{"compound": "BaSrTi2O6", "space_group": "Amm2", "system": "+1% biaxial strain in the (001) plane", "method": "PBEsol", "remark": "doubtful", "lowest zone-center optical phonon frequency (negative if imaginary) [cm⁻¹]": -136.9}
{"compound": "Pt3Co3Mg2C2", "space_group": "No. 115", "method": "MACE-MPA-0 (machine-learned potential)", "lowest zone-center optical phonon frequency (negative if imaginary) [cm⁻¹]": -68.29}
{"compound": "ZnMgSe2", "space_group": "No. 156", "method": "PBEsol+U", "lowest zone-center optical phonon frequency (negative if imaginary) [cm⁻¹]": 50.87, "relative permittivity ε_r (electronic contribution, averaged over directions)": 5.898, "zero-frequency electronic refractive index (directional average)": 2.429}
{"compound": "MoSi2-type Au2Al", "method": "PBE", "lowest zone-center optical phonon frequency (negative if imaginary) [cm⁻¹]": 80.76}
{"compound": "AlZnPd", "space_group": "No. 216", "method": "MACE-MPA-0 (machine-learned potential)", "lowest zone-center optical phonon frequency (negative if imaginary) [cm⁻¹]": 161.1}
{"compound": "calcite lutetium orthoborate", "system": "lattice fixed to that of InBO3", "method": "PBE", "lowest zone-center optical phonon frequency (negative if imaginary) [cm⁻¹]": 82.14, "relative permittivity ε_r (electronic contribution, averaged over directions)": 3.491, "zero-frequency electronic refractive index (directional average)": 1.869, "linear birefringence (e-ray index minus o-ray index)": -0.102}
{"compound": "In3ZrN4", "space_group": "No. 221", "method": "MACE-MPA-0 (machine-learned potential)", "lowest zone-center optical phonon frequency (negative if imaginary) [cm⁻¹]": 79.09}
{"compound": "yttrium orthoniobate", "space_group": "No. 65", "method": "PBEsol", "lowest zone-center optical phonon frequency (negative if imaginary) [cm⁻¹]": -180.2}
{"compound": "LiInTe2", "space_group": "I4/mcm", "method": "PET-MAD-S 1.6 (machine-learned potential)", "lowest zone-center optical phonon frequency (negative if imaginary) [cm⁻¹]": -111.0}
{"compound": "K3HI2", "space_group": "P4/mmm", "method": "PET-OMat-S+D3(BJ) (machine-learned potential)", "lowest zone-center optical phonon frequency (negative if imaginary) [cm⁻¹]": -82.55}
{"compound": "Cd2PI", "space_group": "No. 156", "system": "[11-20] axis strained uniaxially by +3%", "method": "LDA", "lowest zone-center optical phonon frequency (negative if imaginary) [cm⁻¹]": 30.60}
{"compound": "In3GaN4", "space_group": "P3m1", "method": "SevenNet-0 (machine-learned potential)", "lowest zone-center optical phonon frequency (negative if imaginary) [cm⁻¹]": 60.05}